DFT results

r2SCAN+rVV10 gives a free-standing (100) film of 6 cation layers cut from antipolar orthorhombic (Pbca) Hf0.5Zr0.5O2 (indexed on a 10.0 × 5.2 × 5.1 Å cell, Hf and Zr in alternate planes, with 1 HCl taken up on each face per 27 Å² cell) (remark: not checked against measurements; sensitive to the arrangement of H; the k-mesh can miss a band edge) an ionisation energy (mean of both faces) of 7.69 eV, an electron affinity (mean of both faces) of 3.74 eV and a calculated band gap (counting any surface states) of 3.95 eV.